Calculated properties

r2SCAN meta-GGA gives BaAg2GaAl (space group Imm2) a reflectance at 450 nm of 58 %, a reflectance at 550 nm of 61 %, a reflectance at 633 nm of 64 % and a reflectance at 650 nm of 65 %.

r2SCAN+rVV10 gives C8H10BLiO10 (space group P-1, No. 2) an effective mass m_n* for electrons 15° away from [110] of 28 mₑ.

r2SCAN+rVV10 gives C16H22Cl6F2N2Sn (space group P-1) an average electron effective mass of 3.70 mₑ.

r2SCAN meta-GGA predicts that AuGaAl (space group P4/nmm, No. 129) has a product of resistivity and electron mean free path along the least favourable axis of 13.2 ×10⁻¹⁶ Ω m².

r2SCAN+U gives MnTaO4 (space group P-1, No. 2) a pressure derivative of the band gap of -27.6 meV/GPa, a theoretical band-gap deformation potential dE_g/d ln V of 4.53 eV, a theoretical logarithmic volume derivative of the minimum direct bandgap of 4.57 eV, a logarithmic volume derivative of the magnetic moment of 0.26 and a bulk modulus (K) of 164 GPa.

r2SCAN meta-GGA gives Ti6NbSb (space group Amm2, No. 38) a product of resistivity and electron mean free path along the least favourable axis of 43.2 ×10⁻¹⁶ Ω m².

r2SCAN+rVV10 gives Ca3SnTe4 (space group P4/mmm) a V_zz at the Sn nucleus of 5.15 ×10²¹ V/m² and a η of the EFG at Sn of 0.00.

r2SCAN+rVV10 gives antiperovskite Pr3InN (space group Pm-3m) a bulk elastic modulus of 80 GPa.